Calculated properties

MS0 run on ordered Hg0.4Zn0.3Cd0.3S0.6Te0.4 in Cm finished: calculated E_gap = 0.00 eV
HSE run on SnSb3 (tin antimonide) in Pmm2, Sb-site Si (SiSb) (next to 2 Sb and 4 Sn), 1/24 substitution (remark: doubtful: the cells may differ in a second way, such as a distortion that only some of them made, so their differences needn't come from the stated change) finished: density of states N(E) averaged over approximately EF ± 0.4 eV = 0.372 states/eV per atom
MS1 run on Pt1 S7 Se1 Sn3 in Cm, Sn-site In (InSn) (next to 6 S), 1/6 substitution (remark: doubtful: it includes the strain energy of another functional's geometry) finished: substitution energy E_sub = 0.81 eV
GGA-PBEsol run on C1 Hf4 N2 in I-4m2, N-site B (BN) (site 1 of 2), 1/10 substitution finished: substitution energy E_sub = 2.85 eV